Computed values

| Crystal | Symmetry | Case | Method | Remark | Result | measured |
|---|---|---|---|---|---|---|
| La₂IrAg(11-20) slab | R-3m | 4.2 Å thick layer | r2SCAN+SOC | - | work function φ 3.01 eV | - |
| scheelite ScVO₄(001) slab | - | 13.2 Å thick layer | HSE06 | - | ionization energy 8.92 eV | - |
| B1 MgSe | - | calcium substitutional on magnesium (Ca_Mg), 1-in-27 replacement | DD-r2SCANH | - | theoretical largest gap near EF 3.531 eV; theoretical energy gap between occupied and unoccupied states 3.531 eV | undoped MgSe (zincblende, F-43m): band gap 4.0 eV |
| Al₅GaN₅P | R3 | - | PET-OMat-S+D3(BJ) (machine-learned potential) | - | second-order elastic constant C44 81.60 GPa; max. Γ phonon freq. (computed cell) 695.3 1/cm; mixing enthalpy with respect to R3 Al₆N₅P and R3 Ga₆N₅P -9.537 meV per atom; VRH Poisson's ratio 0.262; calculated Vickers hardness (empirical relation) 14.05 GPa; longitudinal wave speed cL in a polycrystal 8.990 km s⁻¹ | - |
| In₃GaSe₃S | - | neutral antisite selenium on the sulfur sublattice (Se_S) in a sheet, 32-atom host supercell | HISS | doubtful | ionization energy 6.78 eV | - |
| CaMg₃Cu₃(0001) slab | P6₃/m | 8.4 Å thick layer | SG4 | - | work function φ 3.44 eV | - |
| RuNbO₄ | P-42₁m | fluorine substitutional on oxygen (F_O) (next to 1 Nb and 2 Ru), 1-in-16 replacement | HSE06 | doubtful: the cell isn't fully relaxed | DOS within ~0.4 eV of EF 0.206 states/eV per atom | - |
| RhSb | - | (001) slab, thickness ~10 Å, Ge replacing the outermost Sb atoms | HSE06 | - | theoretical VBM–CBM gap 0.00 eV | - |
| Zn2Ga3Al3 | C2/m | - | HSE06 | - | DOS within ~0.4 eV of EF 0.294 states/eV per atom | - |
| Cs₂PbCl₆ | P-3m1 | - | GGA-PBEsol | without LO-TO splitting | ω_max(Γ) 261 1/cm | - |
| Mg₂AgInS₄(010) slab | Cm | 10.1 Å thick layer | PET-OMat-S (machine-learned potential) | - | surface energy per unit area 0.42 J m⁻² | - |
| Cr₂Rh₅ | - | (001) slab, ~10 Å thick ({11-23} of the parent hexagonal lattice), outermost Rh replaced by Ni | N12 | - | DOS within ~0.2 eV of EF 1.345 states/eV per atom; spin polarization near the Fermi level 4.65 %; max. atomic spin moment ms 2.375 μB | - |